r2SCAN meta-GGA run on tetragonal Sn4ZnAu3Ba2 (P-4m2) finished: width of hyperbolic range = 0.00 eV, mean interband ε2 from 800 to 2500 nm = 23
r2SCAN meta-GGA run on monoclinic Sn2PdIrLa (P2_1/m) finished: width of hyperbolic range = 0.00 eV, mean interband ε2 from 800 to 2500 nm = 39
r2SCAN meta-GGA run on Sr2Ir4Sn3Ge (P-4m2) finished: width of hyperbolic range = 0.00 eV, mean interband ε2 from 800 to 2500 nm = 39
r2SCAN meta-GGA run on monoclinic Cu2MgCa8 (C2/m) finished: width of hyperbolic range = 0.00 eV, mean interband ε2 from 800 to 2500 nm = 37
r2SCAN meta-GGA run on orthorhombic Zn2Mg5La (Immm) finished: width of hyperbolic range = 0.00 eV, mean interband ε2 from 800 to 2500 nm = 38
r2SCAN meta-GGA run on hexagonal Al3IrLa3Ge2 (P-62m) finished: width of hyperbolic range = 0.03 eV, mean interband ε2 from 800 to 2500 nm = 14
r2SCAN meta-GGA run on tetragonal Pd2TaTi (P4/mmm) finished: width of hyperbolic range = 0.00 eV, mean interband ε2 from 800 to 2500 nm = 40
r2SCAN meta-GGA run on tetragonal germanium arsenide finished: width of hyperbolic range = 0.49 eV, mean interband ε2 from 800 to 2500 nm = 7.1
r2SCAN meta-GGA run on Ba2Zn3In2 (C2/m) finished: width of hyperbolic range = 0.00 eV, mean interband ε2 from 800 to 2500 nm = 29
r2SCAN meta-GGA run on hexagonal Sc4GeC2Bi (P-6m2) finished: width of hyperbolic range = 0.24 eV, mean interband ε2 from 800 to 2500 nm = 15
r2SCAN meta-GGA run on rhombohedral Ag2Ni7La3 (R-3m) finished: width of hyperbolic range = 0.00 eV, mean interband ε2 from 800 to 2500 nm = 46
r2SCAN meta-GGA run on monoclinic NbZr2Mg3N6 (C2/m) finished: width of hyperbolic range = 0.11 eV, mean interband ε2 from 800 to 2500 nm = 1.5
r2SCAN meta-GGA run on tetragonal InMgCa (I4/mmm) finished: width of hyperbolic range = 0.00 eV, mean interband ε2 from 800 to 2500 nm = 28
r2SCAN meta-GGA run on tetragonal Zn7NiSr2 (P-4m2) finished: width of hyperbolic range = 0.00 eV, mean interband ε2 from 800 to 2500 nm = 39
r2SCAN meta-GGA run on monoclinic Ga2InZn3 (C2/m) finished: width of hyperbolic range = 0.00 eV, mean interband ε2 from 800 to 2500 nm = 87
r2SCAN meta-GGA run on Ni6Ge2Sb (P-62m) finished: width of hyperbolic range = 0.00 eV, mean interband ε2 from 800 to 2500 nm = 34
r2SCAN meta-GGA run on orthorhombic Zn3Ir2Sr (Cmcm) finished: width of hyperbolic range = 0.00 eV, mean interband ε2 from 800 to 2500 nm = 34
r2SCAN meta-GGA run on Sr2AgZn3 (Cm) finished: width of hyperbolic range = 0.00 eV, mean interband ε2 from 800 to 2500 nm = 41
r2SCAN meta-GGA run on tetragonal Au4Ta (I4/mmm) finished: width of hyperbolic range = 0.00 eV, mean interband ε2 from 800 to 2500 nm = 33
r2SCAN meta-GGA run on tetragonal FeV3 (P4/mmm) finished: width of hyperbolic range = 0.00 eV, mean interband ε2 from 800 to 2500 nm = 48
r2SCAN meta-GGA run on rhombohedral Be3Ta (R-3m) finished: width of hyperbolic range = 0.00 eV, mean interband ε2 from 800 to 2500 nm = 39
r2SCAN meta-GGA run on tetragonal In6IrBa (P4/mmm) finished: width of hyperbolic range = 0.00 eV, mean interband ε2 from 800 to 2500 nm = 34
r2SCAN meta-GGA run on tetragonal Ni2ScTh2 (P4/mbm) finished: width of hyperbolic range = 0.00 eV, mean interband ε2 from 800 to 2500 nm = 54
r2SCAN meta-GGA run on tetragonal AlY2 (I4/mmm) finished: width of hyperbolic range = 0.00 eV, mean interband ε2 from 800 to 2500 nm = 37
r2SCAN meta-GGA run on Ca2YZn9 (R-3m) finished: width of hyperbolic range = 0.00 eV, mean interband ε2 from 800 to 2500 nm = 42
r2SCAN meta-GGA run on orthorhombic Pd2SmSi (Pnma) finished: width of hyperbolic range = 0.00 eV, mean interband ε2 from 800 to 2500 nm = 32
r2SCAN meta-GGA run on monoclinic Sn6Au5Ag (C2/m) finished: width of hyperbolic range = 0.00 eV, mean interband ε2 from 800 to 2500 nm = 52
r2SCAN meta-GGA run on orthorhombic InPd5Sc6 (Immm) finished: width of hyperbolic range = 0.00 eV, mean interband ε2 from 800 to 2500 nm = 20
r2SCAN meta-GGA run on BaCa2MgRh (P4/mmm) finished: width of hyperbolic range = 0.00 eV, mean interband ε2 from 800 to 2500 nm = 18
r²SCAN+rVV10 run on ScSe2S (Cmcm) finished: width of hyperbolic range = 1.95 eV, mean interband ε2 from 800 to 2500 nm = 11
r2SCAN meta-GGA run on Sc6Cu5Ga (Cmmm) finished: width of hyperbolic range = 0.00 eV, mean interband ε2 from 800 to 2500 nm = 22
r2SCAN meta-GGA run on tetragonal Pt2YO4 (I4_1/a) finished: width of hyperbolic range = 1.38 eV, mean interband ε2 from 800 to 2500 nm = 2.7